compound & system & theory & remark & average length of the stretching bonds [Å] & bond-parallel Cartesian force constant k$_∥$ between the two bonded atoms [eV/Å²] & H-bond length d(H···Cl) [Å] \\
\hline
α-cristobalite SiO2(101) with 4.9 single silanols per nm² & band of the O-H stretch of weakly hydrogen-bonded OH bonded to Si (the lower in wavenumber of 2 such; one mode per cell) at the reacting site after the step Sn-O-H* + HfCl4 → Sn-O-HfCl3* + HCl (earlier: SnCl4 binds at O-H and loses Cl as HCl, then H2O replaces the grafted group's Cl with OH, releasing HCl (three times)), 1.6 nm² cell & r2SCAN+rVV10 & the product may have lower forms & 0.967 & 46.8 & 2.40 \\